Calculated properties

HSE06-D3(BJ)//r2SCAN+rVV10 with a CCSD(T) cluster correction predicts that the etch step (*O)3SiF + HF(g) + H2O(g) → (*O)2SiF2 + *OH + H2O(g) (HF breaking the Si-O back bond, with H2O as the proton's relay) on amorphous SiO2 slab carrying 4.1 F atoms per nm² of surface (cleavage of the 1.64 Å bond of the Si initially coordinated by F at 1.56 Å and O at 1.61, 1.62 and 1.64 Å, cell area 1.45 nm²) (remark: not checked against measurements; one patch of a glass that a learned potential made; one site of one small amorphous model; the surface is metastable, as it has a lower form) has a coadsorption energy E_coads of both reactant molecules (negative = bound) of -0.87 eV, a relative energy of the separated products (separated reactants = 0) of -1.17 eV, an energy change on forming the adsorbed products from the separated reactants of -1.72 eV and an E_des of the gaseous product of 0.55 eV.